According to r2SCAN, silicon with gallium and phosphorus concentrations of 10^17.3 and 10^16 cm⁻³ respectively, grown at 1100 °C under a hydrogen partial pressure of 10^−4 bar and post-annealed at 600 °C (remark: in holes, at the solubility limit) has a log₁₀(doping limit/cm⁻³) of 20.39.

According to LDA (charged gate), H|Si1Ge1|Br at −1.5% strain with 20×10¹² electrons per cm² has a ΔE_g (Stark) of -74 meV and a SiO₂-equivalent thickness of the total gate capacitance of 1.60 nm.

At the hybrid DFT (HSE06) level, RbGaH2 (No. 63) shows a calculated electronic band gap of 1.60 eV.

At the r2SCAN+rVV10 level, a (2 0 -1)-oriented surface of cesium azide (CsN3) (No. 12) (remark: may be polar) shows a surface formation energy of 0.74 J/m^2.